DFT results

formula  space group  system  functional  result  observed
tetragonal NbO4Y  -  -  r2SCAN  ρ_calc 5.50 g/cc; E_hull (compound itself excluded from the hull) -110 meV/atom; energy of cohesion 7.11 eV/atom  density 5.7 g/cm³ (fergusonite, tetragonal, natural mineral)
FeZn  P4/mmm  -  r2SCAN  ρ_calc 8.04 g/cc; E_hull (compound itself excluded from the hull) 10 meV/atom; energy of cohesion 3.08 eV/atom; DOS at EF 0.40 per eV per atom  -
CuS6Zr3  P-31m  nonmagnetic calculation  r²SCAN+rVV10  ρ_calc 4.41 g/cc; energy of cohesion 5.64 eV/atom; DOS at EF 0.30 per eV per atom  -
Na5AuAs2  P63/mmc  -  r²SCAN+rVV10  ρ_calc 3.92 g/cc; energy of cohesion 2.49 eV/atom  -
Na2S3  Cmc2_1  -  r²SCAN+rVV10  ρ_calc 2.27 g/cc; E_hull (compound itself excluded from the hull) 23 meV/atom; energy of cohesion 3.11 eV/atom  -
Cl3Rb  P6_222  -  r2SCAN  ρ_calc 2.52 g/cc; E_hull (compound itself excluded from the hull) 116 meV/atom; energy of cohesion 2.26 eV/atom  -
B2Co5Hf2V  P4/mbm  -  r2SCAN  ρ_calc 10.53 g/cc; energy of cohesion 5.78 eV/atom; DOS at EF 0.431 per eV per atom  -
layered perovskite LaLiO4Ti  -  -  r²SCAN+rVV10  ρ_calc 5.03 g/cc; E_hull (compound itself excluded from the hull) 33 meV/atom; energy of cohesion 6.53 eV/atom  -
Na3NbO8  I-42m  -  r2SCAN  ρ_calc 3.29 g/cc; E_hull (compound itself excluded from the hull) 177 meV/atom; energy of cohesion 4.16 eV/atom  -
Ba2ZnTeO6  Fm-3m  -  r2SCAN  ρ_calc 6.92 g/cc; E_hull (compound itself excluded from the hull) -48 meV/atom; energy of cohesion 4.69 eV/atom  -
melanothallite (Cl2Cu2O)  -  -  r2SCAN  ρ_calc 4.00 g/cc  density 4080 kg/m³
Fe9Li7O16  P-1  -  r²SCAN+U  ρ_calc 4.51 g/cc; E_hull (compound itself excluded from the hull) 26 meV/atom  -